At the PBEsol on HSE06 geometries level, the N–vacancy complex (N_O–Vac_O) in B1 MgO (charge 0, spin 1/2, about C2v symmetry, nucleus: Mg with 5 O at 2.02 to 2.10 Å, 3.12 Å from the atom with the most spin, mean of 2 alike) (remark: the isotropic part lacks core polarization) shows a ²⁵Mg isotropic hyperfine coupling constant of -13.6 MHz and an anisotropic ²⁵Mg hyperfine coupling constant b (A∥ = a + 2b) of -1.31 MHz.
At the HSE06 level, Ge on Al's site next to Mg on Al's site in wurtzite AlN (P63mc) (charge +1, spin 1/2, about Cs symmetry, nucleus: Mg with 4 N at 1.99 to 2.20 Å, part of the defect, 2.2 Å from the atom with the most spin) (remark: the isotropic part lacks core polarization) shows a ²⁵Mg isotropic hyperfine coupling constant of 7.97 MHz and an anisotropic ²⁵Mg hyperfine coupling constant b (A∥ = a + 2b) of -2.12 MHz.
At the DD-PBE0 on HSE06 geometries level, the Mg–Si complex (Mg_Hf–Si_Hf) in m-HfO2 (charge -1, spin 1/2, about C1 symmetry, nucleus: Mg with 6 O at 2.06 to 2.30 Å, part of the defect, 3.1 Å from the atom with the most spin) (remark: this charge is never the stable one; the isotropic part lacks core polarization) shows a ²⁵Mg isotropic hyperfine coupling constant of 0.08 MHz and an anisotropic ²⁵Mg hyperfine coupling constant b (A∥ = a + 2b) of -0.12 MHz.